Computed values

C36H38N4O2 (#5) by r2SCAN+rVV10 shifted to the HSE06 gap → direct absorption edge (α = 1 μm⁻¹) 3.45 eV, calculated E_onset − Eg 0.03 eV, direct absorption edge (α = 10 μm⁻¹) 3.50 eV, α_dir(589 nm) 0.00 per μm, ideal solar cell efficiency η (thickness L = 0.5 μm, direct absorption) 1.4 %
FeMg14CaO16 (#123) by r²SCAN → mean combined spin moment of each Fe atom and the polarization it induces 3.94 μ_B
ordered La3GeTe1.5Se0.5 (#12) by r2SCAN+rVV10 → ΔHf -1.7 eV/atom
CoTi10As5 (#97) by r²SCAN → B0 148 GPa
AgPdLa2 (#11) by r²SCAN → electronic density of states at the Fermi level N(EF) 0.90 per eV per atom
In9Cu2La3 (#71) by r²SCAN → interband imaginary permittivity ε″ at 3 eV 16, interband imaginary permittivity ε″ at 5 eV 6.1
Sr2SiSe2S2 (#11) by HSE → calculated smallest direct band-gap energy Eg,dir 3.53 eV, calculated band gap including spin-orbit coupling 3.21 eV
CaP5 (#11) by r²SCAN (remark: metallic, and in good metals electrons carry most of the heat) → bulk/shear modulus ratio 1.50, longitudinal sound velocity vL 5.59 km/s, transverse wave speed cT 3.32 km/s, average acoustic velocity 3.68 km/s, Debye characteristic temperature 399 K, minimal lattice thermal conductivity (k_min) 0.90 W m⁻¹ K⁻¹
GaIn4Tl3I8 (#166) by r2SCAN+rVV10 → average QTAIM charge of Tl 0.57 e, average QTAIM charge of In 0.63 e, average QTAIM charge of Ga 0.57 e, average QTAIM charge of I -0.60 e
PdMgLa (#189) by r²SCAN → interband imaginary permittivity ε″ at 0.5 eV 94, interband imaginary permittivity ε″ at 0.75 eV 53, interband imaginary permittivity ε″ at 1 eV 33, interband imaginary permittivity ε″ at 1.25 eV 22, interband imaginary permittivity ε″ at 1.5 eV 23, interband imaginary permittivity ε″ at 2 eV 13
Co2GeTa4Se12 (C2/m) by r2SCAN+rVV10 → free-carrier plasma frequency 1.09 eV, rms electron group velocity at EF 2.69 ×10⁵ m/s, ρλ 134 ×10⁻¹⁶ Ω m², minimum plasma frequency 0.26 eV, highest plasma frequency ωp in any direction 1.81 eV, product of resistivity and electron mean free path along the most favourable axis 52.9 ×10⁻¹⁶ Ω m²
In3TeI7 (#156) by r2SCAN+rVV10 → EFG tensor eigenvalue Vzz for In -3.10 ×10²¹ V/m², quadrupole asymmetry parameter for indium 0.05, unsigned quadrupole coupling constant (QCC) of In 57.9 MHz, highest-frequency In NQR line 9.64 MHz, EFG tensor eigenvalue Vzz for Te -11.6 ×10²¹ V/m², quadrupole asymmetry parameter for tellurium 0.00